Simulation summary

formula; space group; case; method; result
ordered Ta0.5Nb0.5WCo3Ni3; No. 44; -; PBEsol; "near-Fermi-level density of states (DOS, window half-width ≈ 0.4 eV) 0.704 states/eV per atom; shear modulus (VRH average) 125.3 GPa; VRH-averaged elastic modulus E 326.4 GPa; largest normal-mode wavenumber at the simulation cell's Brillouin-zone center 308.7 cm⁻¹; mixing enthalpy with respect to Amm2 TaWCo3Ni3 and Amm2 NbWCo3Ni3 -0.034 meV per atom; Poisson's ratio from the Hill-averaged bulk and shear moduli 0.303"
AuAgCu2; No. 47; neutral Cu(Ag), calculated in a cell of 32 atoms; r²SCAN+SOC; near-Fermi-level density of states (DOS, window half-width ≈ 0.4 eV) 0.270 states/eV per atom